At the RPBE level, S at the Σ7 [-111] symmetric tilt boundary with a (321) boundary plane in bcc Mo (solute coverage of one atom per 0.93 nm²) (remark: the same calculation in r2SCAN missed its lab check) shows an E_seg,min (from a bulk Mo substitutional site, negative if bound) of -2.19 eV.